Zn<sub>0.54</sub>Mg<sub>0.27</sub>Al<sub>0.19</sub>O<sub>1.095</sub> glass was studied in r2SCAN+rVV10 (remark: a learned potential made the glass), where its average Born effective charge of Al equals 2.61 e, its average Born effective charge of Mg equals 1.99 e, its average Born effective charge of O equals -1.93 e and its average Born effective charge of Zn equals 2.00 e.

Within r2SCAN+rVV10, amorphous As27Ge27S26Se20 (remark: a learned potential made the glass) is found to have an average Born effective charge of As of 0.39 e, an average Born effective charge of Ge of 2.22 e, an average Born effective charge of S of -1.75 e and an average Born effective charge of Se of -1.30 e.

amorphous Ti57Nb43 oxide was studied in r2SCAN+rVV10 (remark: a learned potential made the glass), where its average Born effective charge of Nb equals 6.44 e, its average Born effective charge of O equals -2.60 e and its average Born effective charge of Ti equals 5.29 e.

Si<sub>0.53</sub>Na<sub>0.26</sub>Zr<sub>0.12</sub>Ti<sub>0.09</sub>O<sub>1.61</sub> glass was studied in r2SCAN+rVV10 (remark: a learned potential made the glass), where its average Born effective charge of Na equals 1.11 e, its average Born effective charge of O equals -1.79 e, its average Born effective charge of Si equals 3.25 e, its average Born effective charge of Ti equals 3.88 e and its average Born effective charge of Zr equals 4.45 e.

Bi<sub>0.34</sub>Ti<sub>0.07</sub>Te<sub>0.59</sub>O<sub>1.83</sub> glass was studied in r2SCAN+rVV10 (remark: a learned potential made the glass), where its average Born effective charge of Bi equals 4.45 e, its average Born effective charge of O equals -2.32 e, its average Born effective charge of Te equals 4.07 e and its average Born effective charge of Ti equals 4.79 e.

Si<sub>0.65</sub>Al<sub>0.13</sub>Y<sub>0.13</sub>B<sub>0.09</sub>O<sub>1.825</sub> glass was studied in r2SCAN+rVV10 (remark: a learned potential made the glass), where its average Born effective charge of Al equals 2.69 e, its average Born effective charge of B equals 2.23 e, its average Born effective charge of O equals -1.70 e, its average Born effective charge of Si equals 3.22 e and its average Born effective charge of Y equals 3.48 e.

SiAlBO<sub>x</sub>N<sub>y</sub> glass (Si:Al:B = 56:24:20, O:N = 51:49) was studied in r2SCAN+rVV10 (remark: a learned potential made the glass), where its average Born effective charge of Al equals 2.72 e, its average Born effective charge of B equals 2.03 e, its average Born effective charge of N equals -2.17 e, its average Born effective charge of O equals -1.84 e and its average Born effective charge of Si equals 3.19 e.

Hf<sub>0.82</sub>Si<sub>0.13</sub>Y<sub>0.05</sub>O<sub>1.975</sub> glass was studied in r2SCAN+rVV10 (remark: a learned potential made the glass), where its average Born effective charge of Hf equals 4.92 e, its average Born effective charge of O equals -2.38 e, its average Born effective charge of Si equals 3.54 e and its average Born effective charge of Y equals 3.95 e.

Within r2SCAN+rVV10, ZrSrO<sub>x</sub>N<sub>y</sub> glass (Zr:Sr = 53:47, O:N = 83:17) (remark: a learned potential made the glass) is found to have an average Born effective charge of N of -2.98 e, an average Born effective charge of O of -2.43 e, an average Born effective charge of Sr of 2.52 e and an average Born effective charge of Zr of 4.48 e.

Si<sub>0.62</sub>Ba<sub>0.38</sub>O<sub>1.62</sub> glass was studied in r2SCAN+rVV10 (remark: a learned potential made the glass), where its average Born effective charge of Ba equals 2.63 e, its average Born effective charge of O equals -1.80 e and its average Born effective charge of Si equals 3.10 e.

Within r2SCAN+rVV10, Si<sub>0.69</sub>Ge<sub>0.31</sub>O<sub>2</sub> glass (remark: a learned potential made the glass) is found to have an average Born effective charge of Ge of 3.17 e, an average Born effective charge of O of -1.61 e and an average Born effective charge of Si of 3.24 e.

In<sub>0.65</sub>Zn<sub>0.18</sub>Ga<sub>0.11</sub>Si<sub>0.06</sub>O<sub>1.44</sub> glass was studied in r2SCAN+rVV10 (remark: a learned potential made the glass), where its average Born effective charge of Ga equals 3.02 e, its average Born effective charge of In equals 3.24 e, its average Born effective charge of O equals -2.10 e, its average Born effective charge of Si equals 3.33 e and its average Born effective charge of Zn equals 2.15 e.

As<sub>15</sub>Se<sub>51</sub>Te<sub>34</sub> glass was studied in r2SCAN+rVV10 (remark: a learned potential made the glass), where its average Born effective charge of As equals 1.71 e, its average Born effective charge of Se equals -0.93 e and its average Born effective charge of Te equals 0.65 e.

Zr<sub>0.61</sub>Si<sub>0.29</sub>Y<sub>0.1</sub>O<sub>1.95</sub> glass was studied in r2SCAN+rVV10 (remark: a learned potential made the glass), where its average Born effective charge of O equals -2.27 e, its average Born effective charge of Si equals 3.50 e, its average Born effective charge of Y equals 3.86 e and its average Born effective charge of Zr equals 4.99 e.

Within r2SCAN+rVV10, B<sub>47</sub>C<sub>7</sub>N<sub>46</sub> glass (ρ = 3.114 g/cm³) (remark: a learned potential made the glass; the glass is under strong stress) is found to have an average Born effective charge of B of 2.06 e, an average Born effective charge of C of 0.06 e and an average Born effective charge of N of -2.11 e.

Within r2SCAN+rVV10, Ba<sub>0.4</sub>B<sub>0.34</sub>Si<sub>0.26</sub>O<sub>1.43</sub> glass (remark: a learned potential made the glass) is found to have an average Born effective charge of B of 2.00 e, an average Born effective charge of Ba of 2.63 e, an average Born effective charge of O of -1.77 e and an average Born effective charge of Si of 3.07 e.

amorphous Al52Si35Hf13 oxynitride with 50% N was studied in r2SCAN+rVV10 (remark: a learned potential made the glass), where its average Born effective charge of Al equals 2.82 e, its average Born effective charge of Hf equals 4.42 e, its average Born effective charge of N equals -2.44 e, its average Born effective charge of O equals -2.09 e and its average Born effective charge of Si equals 3.20 e.

HfAlO<sub>x</sub>N<sub>y</sub> glass (Hf:Al = 76:24, O:N = 50:50) was studied in r2SCAN+rVV10 (remark: a learned potential made the glass), where its average Born effective charge of Al equals 2.90 e, its average Born effective charge of Hf equals 4.80 e, its average Born effective charge of N equals -3.19 e and its average Born effective charge of O equals -2.61 e.

Hf<sub>0.51</sub>Ti<sub>0.39</sub>Zr<sub>0.1</sub>O<sub>2</sub> glass was studied in r2SCAN+rVV10 (remark: a learned potential made the glass), where its average Born effective charge of Hf equals 5.18 e, its average Born effective charge of O equals -2.54 e, its average Born effective charge of Ti equals 4.86 e and its average Born effective charge of Zr equals 5.44 e.

Within r2SCAN+rVV10, amorphous Si67P23Al10 oxide (remark: a learned potential made the glass; the cells have voids) is found to have an average Born effective charge of Al of 2.74 e, an average Born effective charge of O of -1.58 e, an average Born effective charge of P of 3.41 e and an average Born effective charge of Si of 3.29 e.

Se<sub>0.7</sub>Ge<sub>0.3</sub> glass was studied in r2SCAN+rVV10 (remark: a learned potential made the glass), where its average Born effective charge of Ge equals 2.36 e and its average Born effective charge of Se equals -1.01 e.

amorphous Hf69Lu24Zr7 oxide was studied in r2SCAN+rVV10 (remark: a learned potential made the glass), where its average Born effective charge of Hf equals 4.89 e, its average Born effective charge of Lu equals 3.76 e, its average Born effective charge of O equals -2.46 e and its average Born effective charge of Zr equals 5.06 e.

Ge<sub>7</sub>Se<sub>22</sub>Si<sub>9</sub>Te<sub>62</sub> glass was studied in r2SCAN+rVV10 (remark: a learned potential made the glass), where its average Born effective charge of Ge equals 2.35 e, its average Born effective charge of Se equals -1.54 e, its average Born effective charge of Si equals 2.48 e and its average Born effective charge of Te equals -0.09 e.

glassy SnWAlOx (Sn:W:Al = 64:20:16) was studied in r2SCAN+rVV10 (remark: a learned potential made the glass), where its average Born effective charge of Al equals 3.17 e, its average Born effective charge of O equals -1.99 e, its average Born effective charge of Sn equals 4.21 e and its average Born effective charge of W equals 5.31 e.

Within r2SCAN+rVV10, amorphous Sb18Se82 (remark: a learned potential made the glass) is found to have an average Born effective charge of Sb of 2.83 e and an average Born effective charge of Se of -0.62 e.

Si<sub>0.54</sub>Na<sub>0.3</sub>Zr<sub>0.16</sub>O<sub>1.55</sub> glass was studied in r2SCAN+rVV10 (remark: a learned potential made the glass), where its average Born effective charge of Na equals 1.10 e, its average Born effective charge of O equals -1.77 e, its average Born effective charge of Si equals 3.14 e and its average Born effective charge of Zr equals 4.41 e.

Within r2SCAN+rVV10, amorphous Si45N21C18H16 at 2.093 g/cm³ (remark: a learned potential made the glass) is found to have an average Born effective charge of C of -2.33 e, an average Born effective charge of H of -0.40 e, an average Born effective charge of N of -2.60 e and an average Born effective charge of Si of 2.32 e.

Al<sub>0.88</sub>Hf<sub>0.12</sub>O<sub>1.56</sub> glass was studied in r2SCAN+rVV10 (remark: a learned potential made the glass), where its average Born effective charge of Al equals 2.81 e, its average Born effective charge of Hf equals 4.46 e and its average Born effective charge of O equals -1.93 e.

Ti<sub>0.91</sub>Ta<sub>0.09</sub>O<sub>2.045</sub> glass was studied in r2SCAN+rVV10 (remark: a learned potential made the glass), where its average Born effective charge of O equals -2.68 e, its average Born effective charge of Ta equals 6.68 e and its average Born effective charge of Ti equals 5.39 e.

Within r2SCAN+rVV10, amorphous Zr50Bi37Ti13 oxide (remark: a learned potential made the glass) is found to have an average Born effective charge of Bi of 4.20 e, an average Born effective charge of O of -2.63 e, an average Born effective charge of Ti of 4.59 e and an average Born effective charge of Zr of 5.25 e.

As<sub>39</sub>Se<sub>52</sub>Te<sub>9</sub> glass was studied in r2SCAN+rVV10 (remark: a learned potential made the glass), where its average Born effective charge of As equals 1.67 e, its average Born effective charge of Se equals -1.23 e and its average Born effective charge of Te equals -0.06 e.

Within r2SCAN+rVV10, amorphous Si52La25Mg23 oxide (remark: a learned potential made the glass) is found to have an average Born effective charge of La of 3.93 e, an average Born effective charge of Mg of 2.05 e, an average Born effective charge of O of -1.88 e and an average Born effective charge of Si of 3.14 e.